Calculated properties

Within r²SCAN, Mg$_{2}$PbF$_{6}$ in #162 is found to have a C$_{33}$ of 90.63 GPa, a C$_{44}$ of 40.93 GPa, a Poisson's ratio (Hill) of 0.321, a longitudinal acoustic velocity (polycrystalline average) of 4.907 km s⁻¹, a shear sound speed (polycrystalline) of 2.522 km s⁻¹ and a Debye temperature Θ$_{D}$ from the average sound velocity of 350.3 K. Within r²SCAN, Y$_{3}$Si$_{2}$C$_{2}$ in #139 is found to have a C$_{33}$ of 212.0 GPa, a C$_{44}$ of 25.32 GPa, a Poisson's ratio (Hill) of 0.308, a longitudinal acoustic velocity (polycrystalline average) of 5.896 km s⁻¹, a shear sound speed (polycrystalline) of 3.108 km s⁻¹ and a Debye temperature Θ$_{D}$ from the average sound velocity of 394.8 K.